According to PBE, Ta2Nb3N5 in Cm has a DOS within ~0.2 eV of EF of 0.075 states/eV per atom.

At the r2SCAN+rVV10 level, monoclinic Ge1 Ni3 Pd1 Si3 in Pm shows a DOS within ~0.2 eV of EF of 0.316 states/eV per atom.

At the LDA level, rhombohedral Cu2 O5 Zn3 in R3m shows a DOS within ~0.2 eV of EF of 0.497 states/eV per atom and a max. atomic spin moment ms of 0.001 μB.

According to SCAN, monoclinic S5 Ta1 V1 in Pm has a DOS within ~0.2 eV of EF of 0.407 states/eV per atom and a max. atomic spin moment ms of 1.098 μB.

At the PBE level, Fe in Fm-3m (remark: doubtful) shows a DOS within ~0.2 eV of EF of 1.702 states/eV per atom, a mean magnitude of the group velocity on the Fermi surface of 3.600 10⁵ m/s, an arithmetic mean of the Voigt and Reuss shear moduli of 178.0 GPa, a Hill Young's modulus EH of 441.7 GPa, a C11 of 428.6 GPa and a C12 of 212.3 GPa. As measured, Fe (Im-3m) has a shear modulus of 80 GPa (average value for common material). As measured, Fe (ferrite (bcc), Im-3m) has a Young's modulus of 211 GPa (293 K, dynamic technique).

At the PBEsol level, NiTi austenite shows a DOS within ~0.2 eV of EF of 1.357 states/eV per atom and a mean magnitude of the group velocity on the Fermi surface of 3.484 10⁵ m/s.

According to PBE, FeCoB2 in Pmc21 (+1.6% uniaxial strain along [001]) has a DOS within ~0.2 eV of EF of 0.541 states/eV per atom, a spin polarization around the Fermi energy of -59.61 %, a max. atomic spin moment ms of 1.180 μB, a strain energy Es of 1.410 meV per atom and a uniaxial stress σ (positive in tension) of 3.791 GPa.

At the r2SCAN level, monoclinic Ni3 Pt1 Si4 in Pm (-1.5% [010] uniaxial strain) shows a DOS within ~0.2 eV of EF of 0.293 states/eV per atom.

According to optB88-vdW, rhombohedral Ag in R-3m has a DOS within ~0.2 eV of EF of 0.283 states/eV per atom and a mean magnitude of the group velocity on the Fermi surface of 13.28 10⁵ m/s.

At the PBE level, monoclinic Co4 La1 P4 Y1 in C2/m (ferromagnetic configuration) shows a DOS within ~0.2 eV of EF of 0.453 states/eV per atom, a spin polarization around the Fermi energy of 0.41 % and a max. atomic spin moment ms of 0.740 μB.

According to WC, δ-WN in P-6m2 has a DOS within ~0.2 eV of EF of 0.478 states/eV per atom and a mean magnitude of the group velocity on the Fermi surface of 7.483 10⁵ m/s.

According to r2SCAN, hexagonal Mo1 Ru3 in P6_3/mmc ((0001) biaxial strain, ε = +3%) has a DOS within ~0.2 eV of EF of 0.962 states/eV per atom and a mean in-plane normal stress in the tension-positive convention of 14.89 GPa.

According to PBE, SrZrPt4 in F-43m (-0.75% biaxial strain in the (110) plane) has a DOS within ~0.2 eV of EF of 0.457 states/eV per atom.

At the PBEsol level, B2 RuAl in Pm-3m (+2% uniaxial strain along [111]) shows a DOS within ~0.2 eV of EF of 0.797 states/eV per atom, a mean magnitude of the group velocity on the Fermi surface of 5.536 10⁵ m/s, a strain energy Es of 5.181 meV per atom and a uniaxial stress σ (positive in tension) of 6.143 GPa.

At the LDA level, CuPt-ordered InAs0.5Sb0.5 ((11-20) biaxial strain, ε = -0.8%) (remark: doubtful) shows a DOS within ~0.2 eV of EF of 0.028 states/eV per atom.

According to PBE+rVV10L, cubic C1 Ru3 Zr1 in Pm-3m (pressurized to 2 GPa) has a DOS within ~0.2 eV of EF of 0.302 states/eV per atom.